First-principles data

| formula | case | method | remark | final-state component of the Zn 2p3/2 CLS (referenced to the substrate line) [eV] |
|---|---|---|---|---|
| (0001) face of wurtzite-structure ZnO after hydroxylation, carrying 5.6 OH bridges per nm² | surface Zn atom (bonded to 3 O, and to S of the adsorbate; 1.3 Å below the adsorbate-free surface's top heavy atom; one of 2 alike) beside the adsorbed product of the step OH* + EtSH → SEt* + H2O, coverage 0.92 per nm² | r²SCAN ΔSCF on r²SCAN+rVV10 geometries | its lab check passed, but had no case like this; the slab has an unscreened polarization field; the product may have lower forms | -0.15 |